Relaxed structures from a DFT study of the reaction O-Ti(OEt)3* + H → O-Ti(OEt)2* + EtOH (ligand's removal by a hydrogen atom; following O-H* + Ti(OEt)4 → O-Ti(OEt)3* + EtOH; the grafted Ti is bonded to one O of the surface) on α-cristobalite SiO2(101) with 4.9 single silanols per nm²

They can include metastable forms, forms that only their symmetry keeps from distorting, and reference structures, such as a clean host or a free molecule. Many lattices were held, and may come from another functional. Learned potentials proposed many of the starting structures, and made any amorphous part.

A slab (6 C, 31 H, 67 O, 32 Si and 1 Ti atoms, net moment 1 μB), relaxed in r2SCAN+rVV10 with the first 40 atoms held:
137
Lattice="12.8567 0 0 -2.0524 12.6918 0 0 0 25" pbc="T T F"
H 7.08 2.814 6
H 3.353 5.987 6
H -0.375 9.16 6
H 8.755 12.333 6
H 1.73 0.184 6.474
H 10.859 3.357 6.474
H 7.132 6.53 6.474
H 3.405 9.703 6.474
O 5.86 1.102 7.332
O 2.133 4.275 7.332
O 11.262 7.448 7.332
O 7.535 10.621 7.332
Si 6.589 2.542 7.355
Si 2.862 5.715 7.355
Si -0.866 8.888 7.355
Si 8.264 12.061 7.355
Si 2.254 0.295 7.843
O 9.267 0.518 7.774
Si 11.383 3.467 7.843
O 5.539 3.691 7.774
Si 7.656 6.64 7.843
O 1.812 6.864 7.774
Si 3.929 9.813 7.843
O 10.941 10.037 7.774
O 0 2.816 7.898
O 9.129 5.989 7.898
O 5.402 9.162 7.898
O 1.675 12.335 7.898
Si 5.232 0.017 8.345
O 2.383 1.84 8.29
Si 1.505 3.19 8.345
O 11.512 5.013 8.29
Si 10.634 6.363 8.345
O 7.785 8.186 8.29
Si 6.907 9.536 8.345
O 4.058 11.358 8.29
O 7.806 2.577 8.414
O 4.078 5.75 8.414
O 0.351 8.923 8.414
O 9.481 12.096 8.414
Si 10.775 11.238 8.848
Si 9.11 1.722 8.851
O 10.409 2.681 8.864
Si 5.378 4.891 8.853
O 6.68 5.847 8.866
Si 1.651 8.065 8.852
O 2.954 9.021 8.867
O -0.773 12.187 8.868
O 5.249 0.643 9.839
O 1.523 3.841 9.816
O 10.679 7.007 9.821
O 6.916 10.168 9.83
O 5.189 4.3 10.346
O 1.46 7.484 10.35
O 10.517 10.663 10.335
O 8.953 1.154 10.353
O 0.126 2.126 11.233
O 9.199 5.334 11.198
Si 9.993 6.744 11.249
O 1.743 11.664 11.222
Si 4.601 0.381 11.298
Si 0.873 3.565 11.26
O 5.468 8.513 11.262
Si 6.262 9.927 11.284
O -0.172 4.75 11.609
O 8.971 7.947 11.577
O 5.266 11.138 11.648
O 3.594 1.589 11.676
Si 9.429 1.379 11.886
Si 5.67 4.513 11.879
Si 1.927 7.684 11.888
Si 11.044 10.831 11.853
O -0.348 10.171 11.977
O 7.147 3.908 12.125
O 3.397 7.074 12.145
O 10.898 0.766 12.159
O 5.785 6.083 12.236
O 9.549 2.948 12.262
O 2.029 9.246 12.286
Si 1.168 10.615 12.316
O -1.661 12.384 12.271
O 5.753 0.35 12.434
Si 12.458 1.099 12.384
O 2.044 3.613 12.366
Si 8.689 4.308 12.352
O 11.139 6.747 12.393
Si 4.947 7.455 12.38
O 7.438 9.921 12.397
Si -0.394 5.884 12.745
Si 8.751 9.05 12.742
O 8.356 0.628 12.82
Si 3.347 2.747 12.788
O 4.634 3.734 12.844
O 0.873 6.887 12.829
O 10.024 10.047 12.841
Si 5.078 12.265 12.804
O -0.128 1.78 13.841
O 8.903 5.033 13.804
O 1.272 11.314 13.761
O 5.145 8.088 13.865
H 0.801 1.794 14.129
H 9.809 4.992 14.146
H 6.055 8.275 14.133
O 2.923 2.144 14.226
O -0.736 5.177 14.175
H 8.644 7.348 14.187
O 8.445 8.294 14.154
H -0.363 4.301 14.33
O 5.046 11.653 14.293
H 6.232 1.958 14.554
H 4.412 10.981 14.589
H 3.512 1.566 14.767
H -0.603 9.004 14.771
H 2.706 7.785 14.878
H -1.544 11.263 15.341
H 10.647 8.877 15.495
Ti 1.73 11.438 15.514
C 6.012 2.228 15.589
H 5.267 3.028 15.588
C -1.173 9.164 15.691
O 4.348 0.475 15.785
O 3.073 10.278 15.813
H 6.931 2.617 16.039
C 2.571 7.91 15.953
C -1.118 10.614 16.118
H 1.513 8.084 16.161
H 4.476 8.869 16.254
H 6.309 0.254 16.399
C 5.534 1.028 16.375
H 2.869 6.978 16.441
O 0.217 11.036 16.371
H -0.774 8.513 16.473
C 3.418 9.053 16.459
H -1.691 10.774 17.038
H 5.292 1.311 17.406
H 3.295 9.195 17.54
H 2.125 11.522 17.926

A slab (6 C, 31 H, 67 O, 32 Si and 1 Ti atoms, net moment 1 μB), relaxed in r2SCAN+rVV10 with the first 40 atoms held:
137
Lattice="12.8567 0 0 -2.0524 12.6918 0 0 0 25" pbc="T T F"
H 7.08 2.814 6
H 3.353 5.987 6
H -0.375 9.16 6
H 8.755 12.333 6
H 1.73 0.184 6.474
H 10.859 3.357 6.474
H 7.132 6.53 6.474
H 3.405 9.703 6.474
O 5.86 1.102 7.332
O 2.133 4.275 7.332
O 11.262 7.448 7.332
O 7.535 10.621 7.332
Si 6.589 2.542 7.355
Si 2.862 5.715 7.355
Si -0.866 8.888 7.355
Si 8.264 12.061 7.355
Si 2.254 0.295 7.843
O 9.267 0.518 7.774
Si 11.383 3.467 7.843
O 5.539 3.691 7.774
Si 7.656 6.64 7.843
O 1.812 6.864 7.774
Si 3.929 9.813 7.843
O 10.941 10.037 7.774
O 0 2.816 7.898
O 9.129 5.989 7.898
O 5.402 9.162 7.898
O 1.675 12.335 7.898
Si 5.232 0.017 8.345
O 2.383 1.84 8.29
Si 1.505 3.19 8.345
O 11.512 5.013 8.29
Si 10.634 6.363 8.345
O 7.785 8.186 8.29
Si 6.907 9.536 8.345
O 4.058 11.358 8.29
O 7.806 2.577 8.414
O 4.078 5.75 8.414
O 0.351 8.923 8.414
O 9.481 12.096 8.414
Si 9.112 1.723 8.848
Si 10.775 11.238 8.844
O 10.409 2.682 8.864
Si 5.379 4.892 8.851
O 6.681 5.848 8.866
Si 1.651 8.065 8.854
O 2.954 9.021 8.867
O -0.774 12.188 8.87
O 1.529 3.84 9.819
O 10.681 7.011 9.82
O 6.915 10.168 9.833
O 5.236 0.618 9.853
O 5.194 4.297 10.343
O 1.461 7.48 10.349
O 10.506 10.649 10.322
O 8.964 1.154 10.351
O 0.137 2.124 11.235
O 9.205 5.336 11.195
Si 9.999 6.746 11.248
Si 4.604 0.374 11.326
Si 0.881 3.564 11.263
O 5.455 8.529 11.269
Si 6.262 9.934 11.288
O 1.735 11.669 11.309
O -0.167 4.744 11.616
O 8.972 7.944 11.582
O 3.615 1.604 11.695
O 5.279 11.153 11.659
Si 11.058 10.812 11.829
Si 9.447 1.385 11.88
Si 5.685 4.526 11.869
Si 1.932 7.684 11.886
O -0.345 10.138 11.945
O 7.158 3.909 12.119
O 3.401 7.059 12.136
O 10.911 0.761 12.161
O 5.807 6.096 12.215
O -1.644 12.37 12.239
O 9.569 2.954 12.254
Si 8.7 4.308 12.348
O 2.04 9.238 12.292
Si 12.475 1.083 12.372
O 2.045 3.605 12.378
O 11.144 6.747 12.392
Si 4.945 7.454 12.375
O 7.437 9.916 12.404
Si 1.152 10.595 12.387
O 5.766 0.359 12.456
Si -0.388 5.886 12.744
Si 8.757 9.053 12.74
O 8.372 0.649 12.818
Si 3.368 2.768 12.798
O 4.644 3.767 12.844
O 0.881 6.882 12.83
O 10.028 10.055 12.831
Si 5.099 12.28 12.817
O -0.1 1.732 13.844
O 8.911 5.028 13.804
O 5.14 8.066 13.869
O 1.155 11.197 13.86
H 0.834 1.789 14.106
H 9.818 4.99 14.143
H 6.049 8.265 14.13
O -0.736 5.186 14.178
H 8.672 7.361 14.195
O 8.481 8.309 14.166
O 2.978 2.182 14.254
H -0.343 4.32 14.345
O 5.106 11.689 14.31
H 6.516 2.068 14.452
H -1.144 11.661 14.615
H 4.471 11.053 14.694
H 3.646 1.741 14.837
H 2.515 8.108 14.876
H -0.716 9.319 15.27
H 5.597 3.254 15.392
H 10.404 9.613 15.427
C 6.32 2.437 15.462
Ti 1.989 11.737 15.477
C -1.248 11.367 15.656
O 4.594 0.774 15.844
C -1.471 9.886 15.819
H 7.254 2.84 15.862
O 3.25 10.484 15.887
C 2.483 8.19 15.964
H 4.506 8.894 16.149
H 10.818 11.968 16.114
H 1.469 8.479 16.263
O 0.019 11.778 16.278
H 6.556 0.53 16.434
C 5.809 1.328 16.355
H 2.694 7.205 16.387
C 3.498 9.203 16.444
H -1.439 9.595 16.875
H -0.055 11.653 17.23
H 5.604 1.71 17.363
H 3.477 9.296 17.538

A slab (6 C, 31 H, 67 O, 32 Si and 1 Ti atoms, net moment 1 μB), relaxed in r2SCAN+rVV10 with the first 40 atoms held:
137
Lattice="12.8567 0 0 -2.0524 12.6918 0 0 0 25" pbc="T T F"
H 7.08 2.814 6
H 3.353 5.987 6
H -0.375 9.16 6
H 8.755 12.333 6
H 1.73 0.184 6.474
H 10.859 3.357 6.474
H 7.132 6.53 6.474
H 3.405 9.703 6.474
O 5.86 1.102 7.332
O 2.133 4.275 7.332
O 11.262 7.448 7.332
O 7.535 10.621 7.332
Si 6.589 2.542 7.355
Si 2.862 5.715 7.355
Si -0.866 8.888 7.355
Si 8.264 12.061 7.355
Si 2.254 0.295 7.843
O 9.267 0.518 7.774
Si 11.383 3.467 7.843
O 5.539 3.691 7.774
Si 7.656 6.64 7.843
O 1.812 6.864 7.774
Si 3.929 9.813 7.843
O 10.941 10.037 7.774
O 0 2.816 7.898
O 9.129 5.989 7.898
O 5.402 9.162 7.898
O 1.675 12.335 7.898
Si 5.232 0.017 8.345
O 2.383 1.84 8.29
Si 1.505 3.19 8.345
O 11.512 5.013 8.29
Si 10.634 6.363 8.345
O 7.785 8.186 8.29
Si 6.907 9.536 8.345
O 4.058 11.358 8.29
O 7.806 2.577 8.414
O 4.078 5.75 8.414
O 0.351 8.923 8.414
O 9.481 12.096 8.414
Si 10.776 11.239 8.843
Si 9.109 1.719 8.853
O 10.409 2.678 8.865
Si 5.379 4.894 8.854
O 6.682 5.848 8.866
Si 1.648 8.066 8.85
O 2.954 9.018 8.868
O -0.772 12.189 8.868
O 5.251 0.637 9.835
O 1.552 3.826 9.827
O 10.649 6.999 9.83
O 6.941 10.159 9.833
O 1.429 7.488 10.342
O 10.529 10.656 10.324
O 8.946 1.132 10.35
O 5.188 4.338 10.36
O 0.145 2.107 11.217
Si 4.636 0.381 11.304
Si 0.901 3.539 11.27
O 9.24 5.317 11.267
Si 10.013 6.739 11.289
O 5.495 8.505 11.279
Si 6.312 9.906 11.293
O 1.827 11.641 11.308
O -0.144 4.718 11.622
O 5.305 11.116 11.647
O 3.608 1.575 11.661
O 8.991 7.929 11.663
Si 11.101 10.822 11.824
Si 9.455 1.34 11.876
Si 5.691 4.522 11.89
Si 1.948 7.649 11.866
O -0.293 10.151 11.911
O 3.423 7.018 12.025
O 10.929 0.722 12.113
O 7.158 3.886 12.093
O -1.594 12.378 12.235
O 9.559 2.904 12.256
O 5.8 6.077 12.322
O 2.075 9.2 12.308
O 5.826 0.428 12.398
Si 12.484 1.067 12.352
O 2.05 3.552 12.409
Si 8.699 4.266 12.382
O 11.199 6.743 12.389
Si 4.943 7.445 12.377
O 7.476 9.904 12.411
Si 1.205 10.565 12.352
O 8.419 0.561 12.84
Si 3.387 2.721 12.787
O 4.655 3.723 12.844
Si -0.356 5.86 12.754
O 0.928 6.841 12.829
Si 8.815 9.076 12.8
O 10.089 10.068 12.826
Si 5.093 12.256 12.774
O -0.134 1.734 13.825
O 1.225 11.203 13.829
O 8.829 4.9 13.87
O 5.124 8.061 13.873
H 4.929 8.997 14.017
H 0.782 1.717 14.141
O 3.074 2.068 14.241
H 9.721 5.091 14.189
O -0.68 5.159 14.188
O 4.863 11.508 14.197
H -0.39 4.245 14.297
O 8.702 8.461 14.293
H 7.968 7.861 14.457
H 3.724 1.44 14.614
H 4.239 11.972 14.785
H 2.62 7.614 14.86
H 5.907 2.607 14.963
H 10.832 11.679 14.971
H 7.227 1.466 15.282
O 4.825 0.228 15.559
H 11.168 10.046 15.571
Ti 1.661 11.431 15.579
C 6.417 2.036 15.743
C 2.302 7.61 15.902
H 1.211 7.674 15.937
C 10.826 11.043 15.858
O 2.548 9.998 16.118
H 9.794 10.955 16.207
H 2.606 6.656 16.344
H 6.865 2.747 16.444
C 5.454 1.129 16.479
O 0.182 11.755 16.5
H 4.034 8.694 16.598
C 2.94 8.753 16.658
C -1.157 11.636 16.941
H 4.671 1.713 16.979
H 5.976 0.542 17.245
H -1.503 12.638 17.22
H 2.656 8.736 17.717
H -1.162 11.013 17.844
H 2.083 11.632 18.035

A slab (6 C, 31 H, 67 O, 32 Si and 1 Ti atoms, net moment 1 μB), relaxed in r2SCAN+rVV10 with the first 40 atoms held:
137
Lattice="12.8567 0 0 -2.0524 12.6918 0 0 0 25" pbc="T T F"
H 7.08 2.814 6
H 3.353 5.987 6
H -0.375 9.16 6
H 8.755 12.333 6
H 1.73 0.184 6.474
H 10.859 3.357 6.474
H 7.132 6.53 6.474
H 3.405 9.703 6.474
O 5.86 1.102 7.332
O 2.133 4.275 7.332
O 11.262 7.448 7.332
O 7.535 10.621 7.332
Si 6.589 2.542 7.355
Si 2.862 5.715 7.355
Si -0.866 8.888 7.355
Si 8.264 12.061 7.355
Si 2.254 0.295 7.843
O 9.267 0.518 7.774
Si 11.383 3.467 7.843
O 5.539 3.691 7.774
Si 7.656 6.64 7.843
O 1.812 6.864 7.774
Si 3.929 9.813 7.843
O 10.941 10.037 7.774
O 0 2.816 7.898
O 9.129 5.989 7.898
O 5.402 9.162 7.898
O 1.675 12.335 7.898
Si 5.232 0.017 8.345
O 2.383 1.84 8.29
Si 1.505 3.19 8.345
O 11.512 5.013 8.29
Si 10.634 6.363 8.345
O 7.785 8.186 8.29
Si 6.907 9.536 8.345
O 4.058 11.358 8.29
O 7.806 2.577 8.414
O 4.078 5.75 8.414
O 0.351 8.923 8.414
O 9.481 12.096 8.414
Si 10.775 11.238 8.847
Si 9.11 1.722 8.85
O 10.409 2.681 8.864
Si 5.378 4.891 8.854
O 6.68 5.848 8.866
Si 1.651 8.065 8.852
O 2.954 9.02 8.867
O -0.773 12.187 8.868
O 5.249 0.645 9.839
O 1.526 3.846 9.813
O 10.674 7.007 9.822
O 6.916 10.165 9.832
O 5.192 4.302 10.348
O 1.456 7.482 10.348
O 10.516 10.665 10.334
O 8.953 1.151 10.352
O 0.131 2.125 11.223
O 9.196 5.335 11.202
O 1.755 11.661 11.227
Si 4.607 0.381 11.3
Si 0.874 3.566 11.254
Si 9.992 6.744 11.253
O 5.475 8.511 11.276
Si 6.269 9.925 11.29
O -0.175 4.746 11.602
O 8.972 7.946 11.591
O 3.596 1.586 11.681
O 5.27 11.136 11.652
Si 11.051 10.833 11.849
Si 9.435 1.377 11.883
Si 5.672 4.513 11.882
Si 1.927 7.677 11.884
O -0.341 10.17 11.965
O 7.148 3.904 12.128
O 3.398 7.064 12.132
O 10.904 0.764 12.151
O 5.787 6.08 12.245
O 9.554 2.946 12.255
O 2.032 9.239 12.286
Si 1.174 10.609 12.315
O -1.652 12.387 12.266
O 5.762 0.356 12.432
Si 12.464 1.1 12.375
O 2.046 3.616 12.359
Si 8.691 4.304 12.354
O 11.142 6.744 12.393
Si 4.943 7.45 12.386
O 7.447 9.928 12.4
Si -0.393 5.878 12.741
O 8.366 0.626 12.821
Si 3.346 2.749 12.788
O 4.634 3.733 12.845
O 0.876 6.878 12.826
Si 8.759 9.057 12.751
O 10.036 10.049 12.84
Si 5.085 12.267 12.806
O -0.126 1.786 13.831
O 8.91 5.019 13.81
O 1.266 11.3 13.764
O 5.117 8.078 13.876
H 0.803 1.806 14.12
H 9.817 4.977 14.148
O 2.91 2.155 14.226
O -0.735 5.164 14.168
H 8.681 7.382 14.23
H 6.023 8.275 14.154
O 8.458 8.321 14.173
H -0.369 4.283 14.315
O 5.05 11.66 14.297
H 6.214 1.94 14.549
H 4.415 10.99 14.595
H 3.492 1.58 14.777
H 2.504 7.83 14.937
H -0.856 9.751 15.128
H 10.841 11.969 15.216
Ti 1.718 11.454 15.517
C 6.003 2.222 15.584
H 5.271 3.033 15.579
O 4.309 0.496 15.809
O 3.076 10.309 15.818
H 9.788 10.664 15.781
H 6.929 2.6 16.025
C 2.419 7.985 16.014
C 10.697 11.229 16.007
C -0.981 10.287 16.079
H 4.397 8.81 16.215
H 1.383 8.242 16.256
H 6.274 0.25 16.406
C 5.511 1.036 16.382
O 0.218 11 16.376
H 2.663 7.042 16.512
C 3.366 9.072 16.466
H -1.12 9.539 16.869
H 10.561 11.753 16.955
H 5.282 1.33 17.413
H 3.302 9.234 17.549
H 2.145 11.583 17.931

A slab (6 C, 31 H, 67 O, 32 Si and 1 Ti atoms, net moment 1 μB), relaxed in r2SCAN+rVV10 with the first 40 atoms held:
137
Lattice="12.8567 0 0 -2.0524 12.6918 0 0 0 25" pbc="T T F"
H 7.08 2.814 6
H 3.353 5.987 6
H -0.375 9.16 6
H 8.755 12.333 6
H 1.73 0.184 6.474
H 10.859 3.357 6.474
H 7.132 6.53 6.474
H 3.405 9.703 6.474
O 5.86 1.102 7.332
O 2.133 4.275 7.332
O 11.262 7.448 7.332
O 7.535 10.621 7.332
Si 6.589 2.542 7.355
Si 2.862 5.715 7.355
Si -0.866 8.888 7.355
Si 8.264 12.061 7.355
Si 2.254 0.295 7.843
O 9.267 0.518 7.774
Si 11.383 3.467 7.843
O 5.539 3.691 7.774
Si 7.656 6.64 7.843
O 1.812 6.864 7.774
Si 3.929 9.813 7.843
O 10.941 10.037 7.774
O 0 2.816 7.898
O 9.129 5.989 7.898
O 5.402 9.162 7.898
O 1.675 12.335 7.898
Si 5.232 0.017 8.345
O 2.383 1.84 8.29
Si 1.505 3.19 8.345
O 11.512 5.013 8.29
Si 10.634 6.363 8.345
O 7.785 8.186 8.29
Si 6.907 9.536 8.345
O 4.058 11.358 8.29
O 7.806 2.577 8.414
O 4.078 5.75 8.414
O 0.351 8.923 8.414
O 9.481 12.096 8.414
Si 1.647 8.065 8.85
Si 10.78 11.239 8.845
Si 9.109 1.72 8.853
O 10.409 2.678 8.866
Si 5.378 4.894 8.858
O 6.682 5.847 8.866
O 2.954 9.017 8.868
O -0.772 12.192 8.867
O 5.236 0.63 9.845
O 1.538 3.848 9.813
O 10.647 7.005 9.826
O 6.961 10.152 9.831
O 1.412 7.487 10.339
O 10.563 10.66 10.333
O 8.944 1.141 10.355
O 5.185 4.344 10.368
O 0.132 2.135 11.213
Si 4.618 0.381 11.317
Si 0.882 3.57 11.253
O 9.223 5.334 11.257
Si 9.999 6.755 11.28
O 5.47 8.504 11.254
Si 6.298 9.897 11.273
O 1.791 11.651 11.316
O -0.167 4.747 11.601
O 8.977 7.95 11.641
O 5.287 11.125 11.569
O 3.612 1.584 11.699
Si 11.092 10.849 11.848
Si 9.447 1.359 11.881
Si 5.673 4.535 11.904
Si 1.929 7.65 11.863
O 3.402 7.011 12.011
O -0.309 10.178 12.017
O 10.92 0.751 12.132
O 7.145 3.909 12.114
O -1.608 12.41 12.241
O 9.536 2.921 12.264
O 5.78 6.093 12.332
O 2.066 9.202 12.295
O 5.816 0.389 12.413
Si 12.478 1.102 12.361
O 2.05 3.607 12.365
Si 8.687 4.292 12.382
O 11.177 6.763 12.388
Si 4.915 7.456 12.366
O 7.435 9.897 12.417
Si 1.214 10.577 12.389
Si -0.379 5.874 12.747
Si 5.106 12.233 12.726
O 8.404 0.566 12.838
Si 3.355 2.755 12.797
O 0.907 6.854 12.835
Si 8.791 9.086 12.789
O 10.037 10.111 12.819
O 4.644 3.734 12.862
O -0.134 1.785 13.822
O 5.071 8.105 13.849
O 8.845 4.944 13.863
O 1.338 11.2 13.865
H 4.936 9.057 13.953
H 0.786 1.781 14.137
O 4.945 11.357 14.092
O 2.946 2.155 14.243
H 9.749 5.095 14.173
O -0.718 5.155 14.169
H -0.415 4.245 14.279
O 8.7 8.446 14.273
H 8.085 7.716 14.396
H 3.566 1.57 14.735
H 6.389 1.384 14.922
H 2.491 7.9 14.99
H 5.03 11.77 14.955
H -1.014 9.752 15.066
H 11.002 11.31 15.104
O 4.639 0.553 15.614
Ti 1.867 11.55 15.576
C -1.591 10.432 15.698
C 5.806 1.324 15.853
H 10.342 9.921 15.982
H 5.486 2.347 16.087
C 2.402 7.946 16.076
O 2.99 10.285 16.106
H 1.359 8.151 16.335
H 4.359 8.801 16.375
H 2.672 6.967 16.481
C 3.316 9.014 16.636
O 0.379 11.53 16.556
H 4.882 12.417 16.809
C -0.803 10.84 16.922
C 6.638 0.766 16.988
H 7.545 1.362 17.12
H -0.524 9.967 17.525
H -1.389 11.513 17.56
H 3.243 9.071 17.73
H 6.071 0.776 17.921
H 2.187 11.833 18.13

A slab (4 C, 25 H, 66 O, 32 Si and 1 Ti atoms, net moment 1 μB), relaxed in r2SCAN+rVV10 with the first 40 atoms held:
128
Lattice="12.8567 0 0 -2.0524 12.6918 0 0 0 25" pbc="T T F"
H 7.08 2.814 6
H 3.353 5.987 6
H -0.375 9.16 6
H 8.755 12.333 6
H 1.73 0.184 6.474
H 10.859 3.357 6.474
H 7.132 6.53 6.474
H 3.405 9.703 6.474
O 5.86 1.102 7.332
O 2.133 4.275 7.332
O 11.262 7.448 7.332
O 7.535 10.621 7.332
Si 6.589 2.542 7.355
Si 2.862 5.715 7.355
Si -0.866 8.888 7.355
Si 8.264 12.061 7.355
Si 2.254 0.295 7.843
O 9.267 0.518 7.774
Si 11.383 3.467 7.843
O 5.539 3.691 7.774
Si 7.656 6.64 7.843
O 1.812 6.864 7.774
Si 3.929 9.813 7.843
O 10.941 10.037 7.774
O 0 2.816 7.898
O 9.129 5.989 7.898
O 5.402 9.162 7.898
O 1.675 12.335 7.898
Si 5.232 0.017 8.345
O 2.383 1.84 8.29
Si 1.505 3.19 8.345
O 11.512 5.013 8.29
Si 10.634 6.363 8.345
O 7.785 8.186 8.29
Si 6.907 9.536 8.345
O 4.058 11.358 8.29
O 7.806 2.577 8.414
O 4.078 5.75 8.414
O 0.351 8.923 8.414
O 9.481 12.096 8.414
Si 9.11 1.722 8.849
O 10.409 2.679 8.866
Si 5.378 4.892 8.852
O 6.68 5.849 8.864
Si 1.651 8.064 8.855
O 2.953 9.022 8.864
Si 10.776 11.236 8.852
O -0.774 12.188 8.866
O 5.225 0.629 9.842
O 1.53 3.843 9.816
O 10.665 7.011 9.82
O 6.927 10.183 9.825
O 5.2 4.308 10.348
O 1.474 7.477 10.349
O 10.53 10.658 10.338
O 8.944 1.151 10.354
O 0.126 2.145 11.234
O 9.189 5.351 11.215
O 5.448 8.533 11.225
Si 4.564 0.42 11.302
Si 0.871 3.585 11.261
Si 9.986 6.761 11.254
Si 6.261 9.929 11.265
O 1.713 11.709 11.339
O 3.597 1.662 11.65
O -0.182 4.769 11.588
O 8.965 7.968 11.584
O 5.261 11.148 11.63
Si 9.447 1.388 11.877
Si 5.675 4.542 11.88
Si 1.93 7.7 11.89
Si 11.05 10.837 11.862
O -0.353 10.171 12.018
O 10.909 0.774 12.148
O 7.145 3.925 12.145
O 5.805 6.115 12.221
O 3.408 7.097 12.158
O -1.651 12.398 12.248
O 9.541 2.952 12.253
O 2.032 9.262 12.264
O 5.769 0.437 12.402
Si 12.472 1.108 12.379
O 2.028 3.646 12.383
Si 8.69 4.319 12.367
O 11.136 6.766 12.391
Si 4.957 7.48 12.367
O 7.412 9.939 12.401
Si 1.151 10.618 12.422
Si -0.396 5.898 12.734
Si 8.737 9.074 12.746
Si 5.068 12.319 12.719
O 8.387 0.609 12.826
Si 3.345 2.794 12.794
O 4.624 3.792 12.849
O 0.877 6.889 12.818
O 10 10.076 12.838
O -0.126 1.783 13.839
O 8.927 5.014 13.826
O 5.224 8.15 13.829
O 1.26 11.207 13.906
H 6.141 8.108 14.141
H 0.79 1.748 14.161
O 2.984 2.147 14.224
H 9.838 4.972 14.153
O -0.748 5.179 14.155
O 8.386 8.331 14.154
O 4.808 11.641 14.214
H -0.342 4.321 14.327
H 8.742 7.443 14.285
H 5.132 10.741 14.382
H 3.653 1.554 14.666
H 6.227 2.842 14.764
H 2.75 7.546 14.847
Ti 2.762 11.543 14.989
H 7.373 1.601 15.304
O 4.816 0.672 15.425
C 6.598 2.297 15.636
H 1.32 8.304 15.572
C 2.292 7.851 15.789
O 3.355 10.015 15.769
C 5.465 1.561 16.324
H 7.057 3.017 16.32
H 2.127 6.957 16.397
C 3.19 8.832 16.513
H 4.719 2.274 16.698
H 4.181 8.387 16.677
H 5.84 0.997 17.189
H 2.775 9.082 17.5

A slab (4 C, 25 H, 66 O, 32 Si and 1 Ti atoms, net moment 1 μB), relaxed in r2SCAN+rVV10 with the first 40 atoms held:
128
Lattice="12.8567 0 0 -2.0524 12.6918 0 0 0 25" pbc="T T F"
H 7.08 2.814 6
H 3.353 5.987 6
H -0.375 9.16 6
H 8.755 12.333 6
H 1.73 0.184 6.474
H 10.859 3.357 6.474
H 7.132 6.53 6.474
H 3.405 9.703 6.474
O 5.86 1.102 7.332
O 2.133 4.275 7.332
O 11.262 7.448 7.332
O 7.535 10.621 7.332
Si 6.589 2.542 7.355
Si 2.862 5.715 7.355
Si -0.866 8.888 7.355
Si 8.264 12.061 7.355
Si 2.254 0.295 7.843
O 9.267 0.518 7.774
Si 11.383 3.467 7.843
O 5.539 3.691 7.774
Si 7.656 6.64 7.843
O 1.812 6.864 7.774
Si 3.929 9.813 7.843
O 10.941 10.037 7.774
O 0 2.816 7.898
O 9.129 5.989 7.898
O 5.402 9.162 7.898
O 1.675 12.335 7.898
Si 5.232 0.017 8.345
O 2.383 1.84 8.29
Si 1.505 3.19 8.345
O 11.512 5.013 8.29
Si 10.634 6.363 8.345
O 7.785 8.186 8.29
Si 6.907 9.536 8.345
O 4.058 11.358 8.29
O 7.806 2.577 8.414
O 4.078 5.75 8.414
O 0.351 8.923 8.414
O 9.481 12.096 8.414
Si 9.11 1.722 8.849
O 10.409 2.679 8.866
Si 5.378 4.892 8.852
O 6.68 5.849 8.864
Si 1.651 8.064 8.855
O 2.953 9.022 8.864
Si 10.776 11.236 8.852
O -0.774 12.189 8.867
O 5.226 0.63 9.842
O 1.53 3.842 9.817
O 10.665 7.011 9.82
O 6.927 10.183 9.824
O 5.2 4.309 10.349
O 1.473 7.477 10.349
O 10.528 10.658 10.338
O 8.945 1.152 10.355
O 0.123 2.149 11.236
O 9.186 5.353 11.215
O 5.443 8.536 11.226
Si 4.562 0.422 11.301
Si 0.87 3.588 11.262
Si 9.984 6.763 11.254
Si 6.259 9.931 11.264
O 1.709 11.713 11.338
O 3.597 1.665 11.648
O -0.18 4.774 11.589
O 8.964 7.97 11.583
O 5.26 11.152 11.626
Si 9.445 1.39 11.878
Si 5.674 4.545 11.881
Si 1.929 7.702 11.89
Si 11.047 10.839 11.862
O -0.355 10.174 12.017
O 7.143 3.927 12.147
O 10.907 0.777 12.152
O 5.803 6.118 12.22
O 3.405 7.098 12.16
O -1.653 12.4 12.246
O 9.539 2.954 12.253
O 2.032 9.265 12.259
O 5.765 0.438 12.403
Si 12.47 1.11 12.381
O 2.027 3.646 12.385
Si 8.689 4.321 12.368
O 11.134 6.768 12.392
Si 4.954 7.483 12.369
O 7.409 9.94 12.401
Si 1.15 10.62 12.42
Si -0.397 5.902 12.735
Si 8.735 9.076 12.745
Si 5.066 12.32 12.718
O 8.383 0.611 12.826
Si 3.345 2.796 12.795
O 0.875 6.895 12.821
O 9.997 10.079 12.838
O 4.623 3.795 12.85
O -0.125 1.782 13.841
O 8.926 5.016 13.827
O 5.22 8.153 13.83
O 1.26 11.208 13.904
H 6.137 8.111 14.144
H 0.791 1.747 14.162
O 2.986 2.147 14.224
H 9.838 4.974 14.153
O -0.748 5.183 14.156
O 8.383 8.333 14.154
O 4.806 11.638 14.211
H -0.337 4.328 14.331
H 8.741 7.446 14.285
H 5.132 10.738 14.377
H 3.655 1.554 14.668
H 6.248 2.827 14.783
H 2.75 7.536 14.899
Ti 2.761 11.542 14.988
H 7.378 1.571 15.323
O 4.813 0.67 15.428
H 1.31 8.287 15.613
C 6.61 2.275 15.654
C 2.287 7.85 15.837
O 3.348 10.016 15.776
C 5.466 1.548 16.334
H 7.073 2.987 16.343
H 2.135 6.963 16.459
C 3.174 8.851 16.547
H 4.725 2.267 16.707
H 4.163 8.412 16.735
H 5.831 0.978 17.199
H 2.745 9.125 17.521
